DFT results

Crystal  Case  Theory  Remark  Result
CF2O* → CF2* + O* on Ir(100)  -  rev-vdW-DF2  this method missed its lab check  activation energy from the adsorbed reactant 0.53 eV; transition-state energy referenced to the vapor-phase reactant -0.13 eV
Rh(hfac)(CO)2* → Rh(hfac)(CO)* + CO* on Rh(211) + 4.5 Si/nm²  1.78 nm² cell, hfac: hexafluoroacetylacetonate  r2SCAN+rVV10//rev-vdW-DF2  the same calculation in rev-vdW-DF2 missed its lab check on clean surfaces' barriers; DFT didn't follow the whole path; the slab's lower magnetic state isn't used  activation energy from the adsorbed reactant 0.29 eV; transition-state energy referenced to the vapor-phase reactant -4.05 eV
reaction Ru(cymene)(chd)* → Ru(cymene)* + chd* on Ru(0001) precovered with 5.0 O per nm²  1.59 nm² cell, chd: 1,3-cyclohexadiene, cymene: p-cymene  r2SCAN+rVV10//rev-vdW-DF2  the same calculation in rev-vdW-DF2 missed its lab check on clean surfaces' barriers; the barrier may be too high, as the path starts above the reactants' lowest state; the path may rise further; only an estimate, as no saddle converged  activation energy from the adsorbed reactant 1.45 eV
dissociation of adsorbed cyclo[C(CH2CH3)(SiCl2)CHCHCHCH] into adsorbed cyclo[C(CH2CH3)(SiCl)CHCHCHCH] and adsorbed Cl on the Ni/Si-terminated NiSi(010) slab (axis convention b < a < c)  -  RPBE//rev-vdW-DF2  the saddle has no imaginary mode on a rigid slab; may include a sideways shift of the top layer, which this method favours  activation energy from the adsorbed reactant 0.45 eV
the reaction MoI4* → MoI3* + I* on Mo(110) precovered with 3.6 C2H5 per nm²  1.12 nm² cell  r2SCAN+rVV10//rev-vdW-DF2  the same calculation in rev-vdW-DF2 missed its lab check on clean surfaces' barriers; an adsorbed state may be short-lived; it may split as it lands; the barrier may be too high, as the path starts above the reactants' lowest state; the saddle has no imaginary mode on a rigid slab; the layer rearranges into a higher form than its reference, and a lower one may exist  activation energy from the adsorbed reactant 0.41 eV
the reaction RuH2(PF3)2* → RuH2(PF3)* + PF3* on Al/Ru-terminated RuAl(110)  -  r2SCAN+rVV10//rev-vdW-DF2  the same calculation in rev-vdW-DF2 missed its lab check; a bond is so stretched that an adsorbate may be little more than its pieces; a ligand is bound by another atom than usual; the slab's lower magnetic state isn't used  activation energy from the adsorbed reactant 0.05 eV
SiH3CH3* scission to SiH2CH3* + H* on Si-terminated CoSi2 (111) precovered by 3.4 C5H4Et (EtCp) nm⁻²  surface cell area 1.49 nm²  optB88-vdW//rev-vdW-DF2  the same calculation in rev-vdW-DF2 missed its lab check on clean surfaces' barriers; the layer has a lower arrangement that the search missed; the barrier may be too high, as the path starts above the reactants' lowest state  activation energy from the adsorbed reactant 1.40 eV; transition-state energy referenced to the vapor-phase reactant 0.97 eV